First-principles data

- clean monoclinic HfO2(001) surface, surface Hf atom (bonded to 5 O, and to F of the adsorbate; 0.9 Å below the adsorbate-free surface's top heavy atom) beside intact adsorbed SF6, surface concentration Γ = 0.95 nm⁻²: r2SCAN+rVV10 (remark: the surface is metastable, as it has a lower form) smallest bonded Hf–O distance 1.96 Å, longest Hf–O bond length 2.26 Å, d(Hf–F_ads) 2.47 Å